Computed values

* Rb2CsKAg4Te4 (C2/m): rSCAN (remark: doubtful: it includes the strain energy of another functional's geometry) mixing enthalpy with respect to P-3m1 RbKAg2Te2 and P-3m1 RbCsAg2Te2 8.289 meV atom⁻¹